{"formula": "Au5GaAl", "sg": "Imma", "xc": "r²SCAN", "avg. Bader charge (Au) [e]": -0.55, "avg. Bader charge (Ga) [e]": 0.65, "avg. Bader charge (Al) [e]": 2.11}
{"formula": "Fr2NaAcBr6", "sg": "Fm-3m", "xc": "r2SCAN+rVV10", "avg. Bader charge (Fr) [e]": 0.88, "avg. Bader charge (Na) [e]": 0.87, "avg. Bader charge (Ac) [e]": 2.14, "avg. Bader charge (Br) [e]": -0.80}